Relaxed structures from a DFT study of the gas-phase protolysis IrCl3 + HCOOH → Ir(HCOO)Cl2 + HCl

They can include metastable forms and fragments. Learned potentials proposed many of the starting structures.

A free molecule (1 C, 2 Cl, 1 H, 1 Ir and 2 O atoms, triplet), relaxed in ωB97X-D3(BJ):
7
pbc="F F F"
Ir -0.119 -0.291 -0.916
Cl 0.847 0.449 -2.734
Cl -1.42 -1.861 -1.709
O -0.622 -0.491 1.09
C 0.18 0.443 1.395
H 0.315 0.774 2.437
O 0.818 0.977 0.437

A free molecule (1 C, 2 Cl, 1 H, 1 Ir and 2 O atoms, singlet), relaxed in ωB97X-D3(BJ):
7
pbc="F F F"
Ir 0.681 0.183 -0.658
Cl 2.577 -0.847 -1.023
Cl 0.756 1.741 -2.191
O -1.155 0.673 0.179
C -1.045 -0.281 1.008
H -1.823 -0.489 1.759
O 0.009 -0.981 0.926

The reactants' complex (1 C, 3 Cl, 2 H, 1 Ir and 2 O atoms, triplet), relaxed in ωB97X-D3(BJ):
9
pbc="F F F"
Ir -0.304 -0.562 -1.292
Cl -0.83 -2.72 -1.192
Cl -0.579 -0.546 -3.465
Cl 0.246 1.668 -1.35
O -0.07 -0.692 0.789
C 0.242 0.11 1.679
H 0.287 -0.248 2.72
O 0.531 1.358 1.542
H 0.476 1.633 0.57
